zincblende AsB, yttrium-for-boron substitution, charge state 0, optimized geometry with off-center Y, similar to an interstitial-vacancy complex; HSE06 (partly with r2SCAN force constants) + T-matrix and Boltzmann transport (remark: the same calculation in r2SCAN missed its lab check; from a small supercell, whose images affect the defect strongly); critical defect concentration for a 10% drop in κ$_L$ at room temperature 2.6e+17 cm^-3; critical defect concentration for a 50% drop in κ$_L$ at room temperature 2.6e+18 cm^-3
3C-CSi (F-43m), germanium-for-carbon substitution, zero net charge; HSE06 (partly with r2SCAN force constants) + T-matrix and Boltzmann transport (remark: the same calculation in r2SCAN missed its lab check; may not be converged in the phonon mesh); critical defect concentration for a 10% drop in κ$_L$ at room temperature 2.2e+18 cm^-3; critical defect concentration for a 50% drop in κ$_L$ at room temperature 5.6e+19 cm^-3